compound & system & method & remark & result \\
\hline
P63mc 4H-SiC with 2.78% Ga occupancy of the C sublattice (1.3×10²¹ cm⁻³) & periodic array of neutral dopants, site beside 4 Si (hexagonal), at the undoped r2SCAN lattice, a competing form, moved to the site beside 4 Si (quasi-cubic), site symmetry 3m & r2SCAN meta-GGA & not checked against measurements & total energy relative to the favored structure with 3m site symmetry 0.00 eV; average bond length around Ga 2.156 Å; distance from Ga to its closest neighboring atom 2.134 Å; longest first-neighbour distance around the gallium atom 2.163 Å; displacement of the Ga atom from its ideal lattice site 0.06 Å; mag. moment/dopant 0.77 Bohr magnetons \\
freestanding GaN thin film with (10-10) orientation and 6 cation layers derived from the wurtzite structure (P63mc) & 2×1 in-plane cell, uptake of 5 H$_{2}$O per face per 33 Å² & r²SCAN+rVV10 & not checked against measurements; some molecules are loosely bound and turn easily; sensitive to the arrangement of H & vacuum-level difference ΔE$_{vac}$ between the two sides (absolute value) 0.02 eV; ΔIP vs. bare film (bulk VBM reference, mean of both surfaces) 0.92 eV \\